According to r²SCAN, IrCo$_{2}$PdGa$_{4}$ [C2/m, #12] (R$\bar{3}$m site ordering) has a lattice constant a of 7.305 Å, a lattice constant b of 4.215 Å, a lattice constant c of 7.274 Å, a density of 10.94 g/cm³ and a mean distance to the nearest neighbour of 2.562 Å. According to r²SCAN, CuAu3Ag2In4Sn2 [Fmm2] has a lattice constant a of 9.072 Å, a lattice constant b of 9.297 Å, a lattice constant c of 12.73 Å, a density of 9.692 g/cm³ and a mean distance to the nearest neighbour of 2.726 Å. At the GGA-PBEsol level, Fe$_{5}$Pt$_{3}$ [C2/m, #12] shows a lattice constant a of 9.122 Å, a lattice constant b of 5.300 Å, a lattice constant c of 4.565 Å, a density of 13.76 g/cm³, a mean distance to the nearest neighbour of 2.619 Å and a β of the conventional cell of 109.0 °. According to r²SCAN, CuCo$_{5}$ [Cmmm, #65] ((100) biaxial strain, ε = +2.25%) has a lattice constant a of 3.512 Å, a lattice constant b of 10.28 Å, a lattice constant c of 3.698 Å, a density of 8.907 g/cm³, a mean distance to the nearest neighbour of 2.438 Å and a shortest distance from Co to its first shell of neighbours of 2.400 Å.